According to r2SCAN+rVV10, La2IBr5 (Pm) has an energy separation between the two highest valence bands of 0.08 eV.

At the r2SCAN level, AgScS2O8 (C2/m) shows an electron DOS mass m_de of 4.0 m_0, a N_C (300 K) of 2e+20 cm⁻³, an energy difference between the first and second conduction bands of 0.21 eV, a hole effective mass of 5.6 m_0, a density-of-states mass m_d* for holes of 9.7 m_0 and a VB effective density of states at 300 K of 7.6e+20 cm⁻³.

At the r2SCAN level, GaAu2LaSi (P4/nmm) shows an average QTAIM atomic volume of La of 21.6 Å3, an average QTAIM atomic volume of Au of 24.0 Å3, an average QTAIM atomic volume of Ga of 15.9 Å3 and an average QTAIM atomic volume of Si of 15.3 Å3.

At the r2SCAN level, NiCaBN (P4/nmm) shows an elastic tensor component C11 of 224 GPa, an elastic tensor component C12 of 99.7 GPa, an elastic tensor component C13 of 89.7 GPa, an elastic tensor component C33 of 244 GPa, an elastic tensor component C44 of 77.8 GPa and an elastic tensor component C66 of 123 GPa.

According to r2SCAN, Al2Ir2La (P4/nmm) has a K_0 of 139 GPa.

At the r2SCAN+U+rVV10 level, CoO2F4 (P-1) shows a normalized volume derivative of the magnetic moment, (V/M)(dM/dV) of 0.15 and a bulk modulus of 11.6 GPa.

At the r2SCAN level, Ir2Y3Si2 (Cmcm) shows an ε_1 at 633 nm of 2.7 and an imaginary part of the dielectric function at 633 nm of 19.

According to r2SCAN+SOC, SrCa4Te5 (I4/mmm) has a valence-band spin-splitting energy of 0.00 meV, a valence-band spin-splitting coefficient α of 0.00 eV Å, a conduction-electron spin splitting of 0.00 meV and a spin-splitting coefficient α for conduction electrons of 0.00 eV Å.

According to r2SCAN, MnScB4 (P6/mmm) has an average QTAIM atomic volume of Sc of 9.2 Å3, an average QTAIM atomic volume of Mn of 8.7 Å3 and an average QTAIM atomic volume of B of 8.8 Å3.

According to r2SCAN, Y2HfCo9 (R-3m) has a DOS at E_F with SOC of 1.09 per eV per atom and a cohesive energy E_c including the spin-orbit interaction of 4.73 eV atom⁻¹.

At the r2SCAN level, Mg3LaP3 (P63/mmc) shows an EFG tensor eigenvalue V_zz for La of 1.81 ×10²¹ V/m², a η of the EFG at La of 0.00, a La quadrupolar coupling constant C_Q (absolute value) of 9.01 MHz and a position of the highest-frequency peak in the lanthanum NQR spectrum of 1.93 MHz.

According to r2SCAN, MgSr2SbO6 (Fm-3m) has an absolute value of the spin moment μ_S at the O site (SOC included) of 0.16 μB and a spin contribution to the total magnetic moment with SOC of 1.00 μB per formula unit.

According to r2SCAN+rVV10, La2LiCsTe4 (Cmcm) has a calculated minimum direct band gap of 1.56 eV and a calculated band gap with SOC of 1.31 eV.

According to r2SCAN, the 119Sn nuclear gamma resonance (NGR) spectrum of Sn4AuBa (Cmcm) has an average Mössbauer isomer shift (IS) referenced to CaSnO3 or SnO2 of 2.48 mm/s.

At the r2SCAN+U+rVV10 shifted to the HSE06 gap level, CdCoCl4 (C2/m) shows a n(0) of 1.86, an ion-clamped dielectric constant of 3.44, a refractive index at 589 nm of 1.89, a long-wavelength birefringence of 0.061, a refractive-index anisotropy at 589 nm of 0.066 and an Abbe number of 37.

At the r2SCAN+rVV10 level, C9H11ClN2O (P-1) shows a Cl quadrupolar coupling constant C_Q (absolute value) of 1.65 MHz and a position of the highest-frequency peak in the chlorine NQR spectrum of 0.950 MHz.

At the r2SCAN+rVV10 level, Ag2I2Cl5 (C2/m) shows a L* value of 51, a colour parameter a* of 4, a CIELAB b* of 4 and a chroma C* of 6.

According to r2SCAN, TaV2Rh (P42/mmc) has a free-carrier plasma frequency of 3.47 eV, a root-mean-square Fermi velocity of 3.54 ×10⁵ m/s, a figure of merit ρ_0λ of 15.1 ×10⁻¹⁶ Ω m², an ω_p,min of 3.40 eV, a maximum Drude plasma frequency of 3.61 eV and a best-axis ρλ of 13.7 ×10⁻¹⁶ Ω m².

According to r2SCAN, CoPt2Ge (Fmmm) has a maximum spin moment within an atomic sphere of 1.71 μB.

At the r2SCAN level, AgLaOS (Pcca) shows an effective mass of electrons along the crystallographic a axis of 1.4 m_0, a m_e* along b of 1.5 m_0 and an electron mass parallel to the c-axis of 3.8 m_0.

At the r2SCAN level, Al6PtCa (P4/mmm) shows a K_0 of 85 GPa.

According to r2SCAN+U shifted to the HSE06 gap, MoCs3F6 (Fm-3m) has a n(0) of 1.55, an ion-clamped dielectric constant of 2.41, a refractive index at 589 nm of 1.57, an Abbe number of 59, a threshold energy for direct absorption of 1 per micrometer of 5.27 eV and a calculated energy difference ΔE (absorption onset minus band gap) of 1.61 eV.

At the r2SCAN level, SnAgPt2 (Fm-3m) shows an average QTAIM atomic volume of Pt of 19.1 Å3, an average QTAIM atomic volume of Ag of 14.6 Å3 and an average QTAIM atomic volume of Sn of 15.0 Å3.

At the r2SCAN level, Cu2Si (I41/amd) shows an interband part of Im ε(ω) at a photon energy of 0.5 eV of 84, an interband part of Im ε(ω) at a photon energy of 0.75 eV of 71, an interband part of Im ε(ω) at a photon energy of 1 eV of 45, an interband part of Im ε(ω) at a photon energy of 1.25 eV of 36, an interband part of Im ε(ω) at a photon energy of 1.5 eV of 26 and an interband part of Im ε(ω) at a photon energy of 2 eV of 18.

According to r2SCAN, GaMnNi2 (I4/mmm) has an average QTAIM atomic volume of Ni of 12.5 Å3, an average QTAIM atomic volume of Mn of 10.6 Å3 and an average QTAIM atomic volume of Ga of 12.3 Å3.

At the r2SCAN level, Al4GaCa5Si5 (P-6m2) shows a ρλ figure of merit along the worst transport axis of 39.1 ×10⁻¹⁶ Ω m².

At the r2SCAN level, KNdP4O12 (P21) shows an average K Bader charge of 0.90 e, an average Nd Bader charge of 2.42 e, an average P Bader charge of 3.88 e and an average O Bader charge of -1.57 e.

According to r2SCAN, PtTa6Sb (Pm-3) has a R at λ = 450 nm of 53 %, a R at λ = 550 nm of 64 %, a R at λ = 633 nm of 64 % and a R at λ = 650 nm of 64 %.

At the r2SCAN level, ZnAg2Sr5 (I4/mcm) shows a K_0 of 23 GPa.

According to r2SCAN+SOC, CuGaS2O8 (C2/m) has a r²SCAN bandgap including SOC of 2.13 eV.

At the r2SCAN level, SrAg2TiS4 (I222) shows an elastic tensor component C11 of 85.2 GPa, an elastic tensor component C12 of 40.5 GPa, an elastic tensor component C13 of 37.7 GPa, an elastic tensor component C22 of 56.5 GPa, an elastic tensor component C23 of 33.5 GPa and an elastic tensor component C33 of 61.6 GPa.

At the r2SCAN level, Ho2TbNa3S6 (C2/m) shows an electron DOS mass m_de of 1.4 m_0, a N_C (300 K) of 4.1e+19 cm⁻³, an energy difference between the first and second conduction bands of 0.42 eV, a hole effective mass of 1.0 m_0, a density-of-states mass m_d* for holes of 2.0 m_0 and a VB effective density of states at 300 K of 7.1e+19 cm⁻³.